Q: What does PET-OMat-S (machine-learned potential) give for MgSn5 in Cmmm, orthorhombic?
A: The lowest zone-center optical phonon frequency (negative if imaginary) is 12.33 cm⁻¹.

Task: estimate the WC result for In5As4Sb in I-4, tetragonal.
Answer: lowest zone-center optical phonon frequency (negative if imaginary) 52.49 cm⁻¹

Task: estimate the PET-OMAD-S+D3(BJ) (machine-learned potential) result for CSe2 in Cmce, orthorhombic (at 4.5 GPa) (remark: doubtful: it relaxed to a cell whose proportions differ from the given one's by over 8%).
Answer: lowest zone-center optical phonon frequency (negative if imaginary) 59.80 cm⁻¹

Task: estimate the MACE-MPA-0 (machine-learned potential) result for Cu2SnSb in R-3m, rhombohedral (on the lattice of Au2SnSb).
Answer: lowest zone-center optical phonon frequency (negative if imaginary) 28.29 cm⁻¹

Q: What does DFT (PBEsol) give for SrPb5Te6 in C2/m, monoclinic?
A: The lowest zone-center optical phonon frequency (negative if imaginary) is 34.55 cm⁻¹.

Task: estimate the HSE06 hybrid DFT result for MgGeAs2 in I-42d, tetragonal (at 3 GPa).
Answer: lowest zone-center optical phonon frequency (negative if imaginary) 68.80 cm⁻¹

Q: What does r2SCAN meta-GGA give for Zn2SiO4-II (at 9 GPa)?
A: The lowest zone-center optical phonon frequency (negative if imaginary) is 83.25 cm⁻¹, the average ε∞ is 3.213, the direction-averaged n(0) is 1.793 and the extraordinary minus ordinary refractive index is -0.020.
In the lab, Zn2SiO4 (willemite, R-3) at ambient pressure shows a refractive index of 1.69 (at 589 nm, single value) and a size of the birefringence of 0.03 (at 589 nm).

Task: estimate the DFT (PBEsol) result for Sr2SSe in R-3m, rhombohedral.
Answer: lowest zone-center optical phonon frequency (negative if imaginary) 103.1 cm⁻¹, mean phonon thermal conductivity κph at a temperature of 300 K 7.108 W/m-K, lattice thermal conductivity perpendicular to the c axis at room temperature 7.033 W/m-K, lattice thermal conductivity κL along c at room temperature 7.257 W/m-K and directionally averaged lattice thermal conductivity at room temperature without isotope scattering 7.258 W/m-K

Task: estimate the DFT (PBEsol) result for NbPt3 in Pm-3m, cubic (+1% biaxial strain in the (001) plane, other dimensions held).
Answer: lowest zone-center optical phonon frequency (negative if imaginary) 98.15 cm⁻¹

Q: What does r2SCAN meta-GGA give for Ga9NAs8 in P31m, trigonal (+2.4% biaxial strain in the (10-10) plane, other dimensions held) (remark: doubtful: differences from other cells or methods may come from unequal k-meshes, smearings or other settings)?
A: The lowest zone-center optical phonon frequency (negative if imaginary) is 60.73 cm⁻¹.

Task: estimate the DFT (PBEsol) result for Al3Co4Si4 in I-43m.
Answer: lowest zone-center optical phonon frequency (negative if imaginary) -108.0 cm⁻¹

Q: What does PET-OMAD-S (machine-learned potential) give for Li3YSc2S3Te3 in P31m, trigonal (+1.6% biaxial strain in the (10-10) plane)?
A: The lowest zone-center optical phonon frequency (negative if imaginary) is 57.48 cm⁻¹.